At the r²SCAN level, As substituting for N in Y2NO [R-3m] (1 in 7) shows a density of states within about 0.4 eV of the Fermi level of 0.257 states/eV per atom.
At the GGA-PBEsol level, a thin (001)-oriented layer of Mg₆Pt₅Ag (film thickness ca. 14 Å, Miller indices {101} in the underlying tetragonal lattice, Cd substitution at the outermost Mg positions) shows a density of states within about 0.2 eV of the Fermi level of 0.294 states/eV per atom.
At the HSE level, the (112̄0) face of CoAg₃Cu₂ [P3m1] (5.4 Å thick film) (remark: doubtful: it includes the strain energy of another functional's geometry) shows a surface energy of 1.03 J/m².
At the r²SCAN level, MnPt₃Cu [Cmcm] (remark: not the ground state) shows a net magnetic moment of 0.90 μB per atom.
At the DD-r²SCANH level, Pd at the Ni position in Ni₂VPO₇ [Cm] (substitution level 1/6) shows a largest spin moment on one atom of 1.770 μB.
According to r²SCAN, Sn at the As position in Ga₄P₂AsSb [P222₁] (substitution level 1/4) has a calculated gap between filled and empty levels of 0.000 eV.
According to LDA, the (110) face of CaBiO₂I [Cmcm] (20.9 Å thick film) (remark: doubtful: it includes the strain energy of another functional's geometry) has a surface energy of 0.89 J/m².
According to HSE, Se at the O position (4-fold site) in orthorhombic LaInO₃ (substitution level 1/24) has a lattice constant a of 5.917 Å, a lattice constant b of 8.499 Å, a lattice constant c of 5.785 Å, a mean distance from the doped site to its 4 nearest neighbours of 2.674 Å and a change in volume per atom of 3.940 %.
According to GGA-PBEsol, the (010) face of Ta₃O₇F [Cmmm] (5.3 Å thick film) has an electron affinity of 3.47 eV.
According to PET-OMat-S (machine-learned potential), the neutral Co self-interstitial in CoSe [P3̄m1] (cobalt-rich, 36 atoms/cell) (remark: doubtful: it includes the strain energy of another functional's geometry) has a formation energy of 1.26 eV.
At the HSE level, Y₂AgSe [Cmcm] shows a density of states within about 0.2 eV of the Fermi level of 0.444 states/eV per atom.
At the r²SCAN+D3(BJ) level, Ag at the Bi position (6-fold site) in laitakarite (Bi₄Se₃) (25% Ag doping) shows a calculated widest gap near the Fermi level of 0.247 eV and a calculated gap between filled and empty levels of 0.000 eV.
At the PBEsol+D3 level, In at the Hg position (4-fold site) in Hg₂TeBr₃ [P2₁/c] (6.25% In doping) shows a net spin moment of the cell of 1 μB and a largest spin moment on one atom of 0.179 μB.
According to r²SCAN+D3(BJ)-ATM, the (0001) surface of Ti2Pd2Sn [R-3m] (14.2 Å film) has a surface energy of 2.05 J/m².
According to GGA-PBEsol, Ba4Sr2N3H3 [C2/m] has a hole mass (harmonic mean over directions) of 1.029 m_e, a shear modulus (Hill average) of 22.16 GPa, a Young's modulus (Hill average) of 55.34 GPa, a highest zone-centre vibration of the computed cell of 743.8 cm⁻¹, an energy of mixing from Ba2NH and Sr2NH in the P-3m1 structure of 2.714 meV/atom and a Poisson's ratio (Hill average) of 0.249.
According to GGA-PBEsol, the (100) face of In₂GaAlTe₄ [C2] (17.6 Å thick film) (remark: doubtful: the cells may differ in a second way, such as a distortion that only some of them made, so their differences needn't come from the stated change) has a surface energy of 0.28 J/m².
According to r²SCAN, the (11-20) surface of BaSc2S3 [P-3m1] (3.8 Å film) has a surface energy of 0.69 J/m².
According to mBEEF, a neutral Ar interstitial in Mg₁₅Sb [P6̄m2] (48-site supercell) has a density of states within about 0.4 eV of the Fermi level of 0.361 states/eV per atom.
At the WC level, the (001) face of TlI₃ [Pnma] (4.8 Å thick film) (remark: doubtful: it includes the strain energy of another functional's geometry) shows a surface energy of 0.11 J/m².
At the HSE level, the (110) face of Ti₂WAl [Fm3̄m] (4.5 Å thick film) shows a work function of 3.95 eV.
According to rev-vdW-DF2, Hf2Pt4Se8Te3S [P1] (remark: doubtful: the cell and its end members may not have kept one structure) has an energy of mixing from HfPt2Se4Te2 and HfPt2Se4S2 in the Cm structure of 25.86 meV/atom.
At the LDA level, Zr₄RhGa [I422] shows a density of states within about 0.2 eV of the Fermi level of 0.917 states/eV per atom.
According to PBEsol+DMFT, NbMo₄Pt₂Cu [P4̄m2] has a largest lasting moment of a d shell in the paramagnet of 0.120 μB and a largest instantaneous moment of a d shell of 1.782 μB.
According to HSE, Pt2B [P63/mmc] has a density of states within about 0.4 eV of the Fermi level of 0.394 states/eV per atom.